When BaFeTeO6 (space group C2) is calculated with r2SCAN, the calculated direct gap E_g^dir is 1.00 eV and the calculated E_g^SOC is 0.86 eV. We ran HSE06 on a disordered solid solution of InAlSb (In content 62.2%) (space group F-43m) and found that its calculated E_g is 1.05 eV. When a S vacancy in AuInS (space group P21/c) (at the chemical potential limit most favorable to the defect) is calculated with r²SCAN with HSE06 band edges (remark: further charges may be stable), the energy of formation for net charge +2 with the electron chemical potential at the VBM is 0.20 eV, the energy of formation for net charge +1 with the electron chemical potential at the VBM is 1.12 eV and the energy of formation for net charge 0 with the electron chemical potential at the VBM is 1.58 eV. We ran r²SCAN+U on La2Ni2O5 (space group C2/c) and found that its NN Ni–O separation is 1.86 Å and its NN La–O separation is 2.39 Å. We ran r²SCAN with HSE06 band edges on a vanadium antisite on the Zn site in alpha-Zn2V2O7 (space group C2/c) and found that its no. of unpaired e⁻ (charge +3) is 0.00, its no. of unpaired e⁻ (charge +2) is 1, its no. of unpaired e⁻ (charge +1) is 2 and its no. of unpaired e⁻ (charge 0) is 3. When a dilute Bi dopant in hexagonal Laves phase TaCr2 is calculated with r2SCAN (remark: it replaces Cr), the dissolution energy at saturation is 2.18 eV and the volume change is 10.6 Å³ per solute atom. When FeIn3Ti2O10(1 0 1) (space group P21) (terminated by O over 2 O) is calculated with r²SCAN+U, the energy of filled surface states above the top of the valence band is 0.33 eV and the scalar surface stress ½ Tr f (positive if tensile) is 1.0 N/m. When a Ca vacancy in garnet-type Ca3In2Si3O12 (at the chemical potential limit most favorable to the defect) is calculated with r²SCAN with HSE06 band edges (remark: further charges may be stable), the defect formation energy at mid-gap is 1.83 eV. We ran r²SCAN+U on a disordered solid solution of CaMo0.5Fe0.5O3 (space group Pnma) and found that its V/N is 11.6 Å³/atom. We ran HSE06 on a F substitutional on O in Zr3O3N2 (space group Cm) (Wyckoff site 2a, x = 0.9, y = 0, z = 0.55) and found that its charge-state transition level (+1/0) referenced to the VBM is 3.84 eV and its charge-state transition level (+1/0) under the CBM is 0.04 eV. When Mg on In's site in InF3 (space group R-3c) is calculated with r²SCAN with HSE06 band edges (remark: further charges may be stable), the emission FWHM at 300 K for electron capture in charge state 0 is 0.83 eV. We ran r²SCAN with HSE06 band edges on a Co substitutional on Mg in AgMg2InS4 (space group I-42m) and found that its emission FWHM at 300 K for electron capture in charge state +1 is 0.28 eV. We ran r2SCAN on the (20-1) surface of Cs2U2O7 (space group C2/m) (ending in O over O and U, from the bulk band edges) and found that its ionization potential is 4.87 eV. When a native Na interstitial in Na2PdO2 (space group Immm) (at the chemical potential limit most favorable to the defect) is calculated with r²SCAN with HSE06 band edges (remark: further charges may be stable), the defect formation energy at mid-gap is 2.21 eV. We ran HSE06 on the (001) surface of SrV(AsO4)2 (space group C2/m) (ending in half a plane of Sr over O, from the bulk band edges) and found that its electron affinity χ is 2.63 eV. When NaReO2F4 (space group P-421m) is calculated with HSE06, the calculated bandgap in the monolayer limit is 5.05 eV. When an O substitutional on As in In2AlAs3 (space group I-4m2) (4f site at (0, 0.5, 0.57), at the chemical potential limit giving the lowest defect formation energy) is calculated with r²SCAN+rVV10 with HSE06 band edges, the energy of formation for net charge +1 with the electron chemical potential at the VBM is 2.36 eV, the energy of formation for net charge 0 with the electron chemical potential at the VBM is 3.19 eV, the energy of formation for net charge -1 with the electron chemical potential at the VBM is 3.64 eV and the energy of formation for net charge -2 with the electron chemical potential at the VBM is 5.46 eV. We ran HSE06 on MnMoTeO6 (space group P21212) and found that its calculated bandgap in the monolayer limit is 3.37 eV. When the (001) surface of V2Si (space group Pnma) (ending in V over Si) is calculated with r2SCAN, the specific surface energy is 2.71 J/m². When Zr2Ti2N3(0 0 1) (space group C2/m) (terminated by Ti over N) is calculated with r2SCAN, the specific surface energy is 2.12 J/m². We ran r2SCAN on vacancy-mediated Zr self-diffusion in ZrO2 (monoclinic, charge state -4) (remark: not checked against measurements) and found that its hopping barrier ΔE_m for the second-shortest site-to-site jump (3.44 Å) is 2.82 eV. We ran r²SCAN+rVV10 on V2O5 (space group C2/m) and found that its NN V–O separation is 1.58 Å. When Cu in an interstitial position in orthorhombic YF3 is calculated with r²SCAN with HSE06 band edges (remark: further charges may be stable), the no-phonon line energy for electron trapping by the defect in charge state +2 is 5.94 eV, the reorganisation energy λ for electron capture by a centre of charge +2 is 1.85 eV, the mean energy of the phonons coupled to electron capture by a center of charge +2 is 57 meV, the lower bound to the Huang-Rhys S factor for electron capture at a centre in charge state +2 is 32.6, the classical barrier for electron capture by multiphonon emission at a center of charge +2 is 2.26 eV and the vertical emission energy for radiative electron capture by the +2 state is 4.09 eV. We ran HSE06 on a disordered solid solution of Zr0.75Sn0.25O2 (space group P21/c) and found that its calculated E_g^SOC is 5.00 eV. We ran r²SCAN with HSE06 band edges on Na in an interstitial position in Ge and found that its charge-state transition level (+1/0) referenced to the VBM is 0.76 eV and its charge-state transition level (+1/0) under the CBM is 0.00 eV. We ran HSE06 on a disordered solid solution of Mo(S0.6285Se0.3715)2 (space group R3m) and found that its energy gap E_g from the VBM to the CB valley at k ≈ (0.33, 0.33, 0) is 1.47 eV and its energy gap E_g from the VBM to the CB valley at k ≈ (0.33, 0.34, 0.5) is 1.49 eV. When the (1 0 -1) surface plane of monoclinic ErO(OH) (terminated by H over O) is calculated with r2SCAN, the outward displacement of the outermost H atoms relative to the slab centre is 0.09 Å. When Hf3Ni4Sb4(1 0 1) (space group I-42m) (terminated by Ni over HfSb and Ni, from the bulk band edges) is calculated with HSE06, the ionization potential is 4.51 eV. We ran r²SCAN with HSE06 band edges on a native O interstitial in SrCa(CO3)2 (space group Pmc21) and found that its emission FWHM at 300 K for electron capture in charge state -1 is 0.85 eV. We ran r²SCAN with HSE06 band edges on a C substitutional on O in Ag2PO3F (space group C2/c) (8f (0.18, 0.34, 0.32)) and found that its no. of unpaired e⁻ (charge +1) is 1, its no. of unpaired e⁻ (charge -1) is 1 and its no. of unpaired e⁻ (charge -2) is 0.00. We ran HSE06 on Mg on Cu's site in BaCuSF (space group P4/nmm) (remark: further charges may be stable) and found that its charge-state transition level (+1/-1) referenced to the VBM is 2.64 eV and its charge-state transition level (+1/-1) under the CBM is 0.12 eV. We ran r²SCAN+rVV10 on Bi3AsSe3(0 0 1) (space group P21/m) (terminated by BiSe over Se) and found that its scalar surface stress ½ Tr f (positive if tensile) is -0.1 N/m.